DFT results

At the RPBE level, AsLa4N3 (Pm-3m, No. 221) (remark: doubtful: the cell and its end members may not have kept one structure) shows an energy of mixing from LaN and LaAs in the Fm-3m structure of 321.0 meV/atom.